Simulation summary

- low-density amorphous InGaZnO₄ (4.75 g/cm³), In atom (with a share of the trapped electrons; neighbours O at 2.15, 2.18 and 2.19 Å; nearest metal Ga at 2.77 Å; 1.6 Å from the defect) at an O vacancy (charge 0; the missing O was bonded to 1 In and 1 Ga; nearest metals In at 1.6 Å, Ga at 1.6 Å, In at 3.2 Å, Zn at 3.6 Å and Ga at 3.8 Å): r²SCAN ΔSCF (remark: not checked against measurements; a learned potential made the glass) In 3d binding energy relative to the average for indium in the defect-free film 0.21 eV